Simulation summary

formula & system & theory & remark & result \\
\hline
C in place of O with additional H near the interface of amorphous SiO$_2$ atop amorphous InGaZnO$_4$ in model 2 & distance from interface 1 into the amorphous InGaZnO$_4$: 6.6 Å & HISS & one site in one model; a metastable level in HSE06; the glass itself may hold the carrier; includes a wider rearrangement of the stack; the same calculation in HSE06 missed its lab check & thermodynamic transition level ε(+2/+1) relative to the valence band maximum of amorphous InGaZnO$_4$ 2.74 eV \\
interstitial oxygen near the interface between amorphous Al$_2$O$_3$ and the underlying amorphous InGaZnO$_4$ & 1.5 Å into the amorphous InGaZnO4 from interface 2, bonded to 1 In + 2 O at charge +2, bonded to 1 Al + 1 Ga + 1 In + 1 Zn at charge -2 & HSE & one site in one model; a metastable level; the glass itself may hold the carrier; its depth differs with its charge; this method missed its lab check & thermodynamic transition level ε(0/-1) relative to the valence band maximum of amorphous InGaZnO$_4$ 2.00 eV; (0/-1) charge transition level below the CBM of amorphous InGaZnO$_4$ 0.63 eV; thermodynamic transition level ε(0/-1) relative to the valence band maximum of amorphous Al$_2$O$_3$ 1.88 eV; (0/-1) charge transition level below the CBM of amorphous Al$_2$O$_3$ 3.56 eV \\
O vacancy with extra H and F, near the a-HfO$_2$/a-InGaZnO$_4$ interface & distance from interface 1 into the amorphous HfO$_2$: 0.0 Å & HSE & one site in one model; one charge is only metastable; this method missed its lab check & thermodynamic transition level ε(+2/0) relative to the valence band maximum of amorphous InGaZnO$_4$ 4.10 eV \\